1. chlorine abstraction from adsorbed Al(CH3CH(CH2)CH3)2Cl by the aluminum/rhodium-terminated (110) face of RhAl to leave Al(CH3CH(CH2)CH3)2 and Cl on the surface: harmonic transition-state theory on optB88-vdW//rev-vdW-DF2 (remark: the same calculation in rev-vdW-DF2 missed its lab check on barriers) lg(k_rev/s⁻¹) at 300 °C, site-normalised, unit coverages 10.1, log10 of the reaction probability per gas-surface collision at 300 °C 0.0
2. Ta(NH2)Cl4(ads) → TaCl4(ads) + NH2(ads) on ε-TaN(10-11) (N termination): harmonic transition-state theory on RPBE//rev-vdW-DF2 lg(k_rev/s⁻¹) at 300 °C, site-normalised, unit coverages 1.2
3. reaction Sc(cyclo[CCHCHCHCH])* → Sc* + cyclo[CCHCHCHCH]* on Al/Sc-terminated Al3Sc(111) precovered with 10.3 N per nm², periodic surface cell of 1.16 square nanometres: harmonic transition-state theory on r2SCAN+rVV10//rev-vdW-DF2 (remark: the same calculation in rev-vdW-DF2 missed its lab check on clean surfaces' barriers; the surface itself rearranges; the barrier may be far too high, as the path may not begin at the reactant's lowest pose; the saddle has no imaginary mode on a rigid slab; the layer rearranges into a higher form than its reference, and a lower one may exist; may include a further rebuilding of the surface) lg(k_rev/s⁻¹) at 300 °C, site-normalised, unit coverages 1.5
4. reaction Ni(iPr-dad)2* → Ni(iPr-dad)* + iPr-dad* on Ni/Si-terminated NiSi(111), iPr-dad: 1,4-diisopropyl-1,4-diazabutadiene: harmonic transition-state theory on RPBE//rev-vdW-DF2 (remark: the surface itself rearranges; the path may rise further; only an estimate, as no saddle converged) lg(k_rev/s⁻¹) at 300 °C, site-normalised, unit coverages -24.9
5. Mo(NH)F(ad) → Mo(NH)(ad) + F(ad) on β-Mo2N(001) (Mo/N-terminated): harmonic transition-state theory on r2SCAN+rVV10//rev-vdW-DF2 (remark: the same calculation in rev-vdW-DF2 missed its lab check on barriers; the program warned about an electronic state) lg(k_rev/s⁻¹) at 300 °C, site-normalised, unit coverages 10.8
6. elementary step *Zn(C2H5) + *RuOF4 → *Zn(C2H5)F + *RuOF3 on the Ru(0001) surface: harmonic transition-state theory on r2SCAN+rVV10//rev-vdW-DF2 (remark: the same calculation in rev-vdW-DF2 missed its lab check on barriers) lg(k_rev/s⁻¹) at 300 °C, site-normalised, unit coverages 7.6
7. H transfer from adsorbed cyclo[CH2CH2CH2CH2CH2] to the Si-terminated PtSi(011) surface (indexed with b < a < c) to form adsorbed cyclo[CH2CH2CH2CH2CH]: harmonic transition-state theory on RPBE//rev-vdW-DF2 lg(k_rev/s⁻¹) at 300 °C, site-normalised, unit coverages -5.7, log10 of the reaction probability per gas-surface collision at 300 °C -17.0
8. dissociation of adsorbed SiCl3N(CH3)2 into adsorbed N(CH3)2 and SiCl3 on the Si-terminated TaSi2(10-12) surface: harmonic transition-state theory on RPBE//rev-vdW-DF2 lg(k_rev/s⁻¹) at 300 °C, site-normalised, unit coverages -6.1, log10 of the reaction probability per gas-surface collision at 300 °C -23.5
9. the reaction SiHOH* → SiOH* + H* on Si-terminated tetragonal MoSi2(112): harmonic transition-state theory on optB88-vdW//rev-vdW-DF2 (remark: the same calculation in rev-vdW-DF2 missed its lab check on barriers; the surface itself rearranges) lg(k_rev/s⁻¹) at 300 °C, site-normalised, unit coverages 5.2
10. AlCl3* + CuI* → AlCl3I* + Cu* step on the (001) surface of θ-CuAl2 with Al termination: harmonic transition-state theory on r2SCAN+rVV10//rev-vdW-DF2 (remark: the same calculation in rev-vdW-DF2 missed its lab check on barriers; the surface itself rearranges) lg(k_rev/s⁻¹) at 300 °C, site-normalised, unit coverages 8.6
11. surface reaction TiCl4* + AlCl2* → AlCl3* + TiCl3* on the Al-terminated γ-TiAl(110) surface: harmonic transition-state theory on r2SCAN+rVV10//rev-vdW-DF2 (remark: the same calculation in rev-vdW-DF2 missed its lab check on barriers; the energy of spin polarization is rev-vdW-DF2's; the slab's lower magnetic state isn't used) lg(k_rev/s⁻¹) at 300 °C, site-normalised, unit coverages 11.6
12. CH3CH2OH* + F* → CH3CH2O* + HF* over Mo(110) at an F precoverage of 10.7 per nm², periodic surface cell of 1.12 square nanometres: harmonic transition-state theory on rev-vdW-DF2 (remark: this method missed its lab check on clean surfaces' barriers; an adsorbed state may be short-lived; the layer has a lower arrangement that the search missed) lg(k_rev/s⁻¹) at 300 °C, site-normalised, unit coverages 7.1
13. cleavage of oxygen from surface-bound WO2I, with WOI and O both staying adsorbed, on tetragonal WSi2(112) terminated by silicon: harmonic transition-state theory on r2SCAN+rVV10//rev-vdW-DF2 (remark: the same calculation in rev-vdW-DF2 missed its lab check on barriers; the surface itself rearranges; the saddle has no imaginary mode on a rigid slab) lg(k_rev/s⁻¹) at 300 °C, site-normalised, unit coverages 1.6
14. SiI3N(CH3)2* decomposition to N(CH3)2* and SiI3* over the Si-terminated (210) facet of TiSi (lattice parameters ordered b < c < a): harmonic transition-state theory on RPBE//rev-vdW-DF2 (remark: an adsorbate has partly split; only an estimate, as no saddle converged; further bonds break past the saddle) lg(k_rev/s⁻¹) at 300 °C, site-normalised, unit coverages -3.4
15. dissociation of adsorbed RuH2(PF3)2 into adsorbed RuH2(PF3) and PF3 on the Al-terminated RuAl(100) surface: harmonic transition-state theory on optB88-vdW//rev-vdW-DF2 (remark: the same calculation in rev-vdW-DF2 missed its lab check on barriers; an adsorbate has partly split) lg(k_rev/s⁻¹) at 300 °C, site-normalised, unit coverages -0.8
16. the reaction Al(C2H5)Br* → AlBr* + C2H5* on Al-terminated Al3Ta(110): harmonic transition-state theory on rev-vdW-DF2 (remark: this method missed its lab check on barriers; the surface itself rearranges; the saddle has no imaginary mode on a rigid slab) lg(k_rev/s⁻¹) at 300 °C, site-normalised, unit coverages 10.2